Calculated properties

| crystal | symmetry | functional | remark | ω_max(Γ) [1/cm] |
|---|---|---|---|---|
| RuCo₆ intermetallic | R3̄ | DFT-PBEsol | without LO-TO splitting | 252 |